DFT results

Q: What does r²SCAN give for RbCrUO6(OH)·H2O [P21/c]?
A: The calculated smallest direct band-gap energy Eg,dir is 2.47 eV and the calculated band gap including spin-orbit coupling is 2.20 eV.

Task: estimate the HSE06 result for tetragonal SnZnTl₂S₄ [No. 121].
Answer: calculated smallest direct band-gap energy Eg,dir 1.27 eV, calculated band gap including spin-orbit coupling 1.05 eV and calculated minimum direct band gap with spin-orbit coupling 1.05 eV